Simulation summary

compound	symmetry	system	functional	E_vac − E_CBM [eV]	experiment
wurtzite CdSe	-	(101̄0)-oriented surface, 7.4-Å-thick slab	LDA	4.58	CdSe (hexagonal, P63mc): electron affinity = 4.95 eV
2H-SiC	-	(101̄0)-oriented surface, H-terminated 10.7 Å slab	GGA-PBE	2.19	-
InP	-	(110)-oriented surface, 6.3-Å-thick slab	GGA-PBE	4.49	electron affinity = 4.38 eV (single crystal, (110) face, photoelectric threshold minus gap)
ε-Bi2O3	Pccn	(001) surface, 11.2 Å film	GGA-PBE	3.80	-
Si2GeSn	P3m1	(11-20) surface, 4.1 Å film, hydrogen-capped	GGA-PBE	2.75	-
rhombohedral SnBiSbTe₄	R3m, no. 160	2D slab, 2L	LDA	4.53	-
WS2	-	neutral S-on-W antisite in a sheet, 36-atom cell	HSE06	4.73	-
InGaAsSb	P3m1	(11-20) surface, 8.6 Å film	AM05	3.61	-